crystal; case; theory; remark; result
thermal ALD of CoSi on Co/Si-terminated CoSi(100) from Co(iPr-dad)2, then SiH3Cl; doses: 10 Pa for 2 s then 100 Pa for 10 s, with 5 s purges, iPr-dad: 1,4-diisopropyl-1,4-diazabutadiene; a mean-field microkinetic model on RPBE//rev-vdW-DF2 (worse than guessing on published processes); "this model missed its lab check; growth from the precursor alone may be false; the model has no sink for the precursor's carbon, so any that stays limits growth; no growth of CoSi; that may be false, as this functional puts deposition too far uphill"; "net Co loading per cycle at T = 100 °C 0.00 atoms/nm²; net Si loading per cycle at T = 100 °C 0.00 atoms/nm²; net Co loading per cycle at T = 200 °C 0.00 atoms/nm²; net Si loading per cycle at T = 200 °C 0.00 atoms/nm²; net Co loading per cycle at T = 300 °C 0.00 atoms/nm²; net Si loading per cycle at T = 300 °C 0.00 atoms/nm²"
CoSi2 thermal ALD with alternating Co(CO)3(NO) and SiH3CH3 pulses, Co(CO)3(NO) first, on Si-terminated CoSi2(111); doses: 10 Pa for 2 s then 100 Pa for 10 s, with 5 s purges; a mean-field microkinetic model on rev-vdW-DF2 (worse than guessing on published processes); "this model missed its lab check; the model has no sink for the precursor's carbon, so any that stays limits growth; saturation is unsure, as dense layers rebuild the surface; no growth of CoSi2, with solid C favoured; that may be false, as this functional puts deposition too far uphill; not yet steady"; "net Co loading per cycle at T = 300 °C 0.00 atoms/nm²; net Si loading per cycle at T = 300 °C 0.00 atoms/nm²"
thermal ALD of cobalt films on Co(0001) from Co(CO)3(NO), with CH3OH as the second reactant; doses: 10 Pa for 2 s then 100 Pa for 10 s, with 5 s purges; a mean-field microkinetic model on r2SCAN+rVV10//rev-vdW-DF2 (worse than guessing on published processes); "this model missed its lab check; the model has no sink for the precursor's carbon, so any that stays limits growth; unlimited, CVD-like growth from an endless supply of gas, with solid C favoured"; net Co loading per cycle at T = 300 °C 2000 atoms/nm²